Computed values

formula	space group	method	remark	alloy formation enthalpy from the I4122 parent compounds CdAs$_{2}$ and MgAs$_{2}$ [meV per atom]
MgCd$_{3}$As$_{8}$	C222	optB88-vdW	doubtful: it includes the strain energy of another functional's geometry	1.060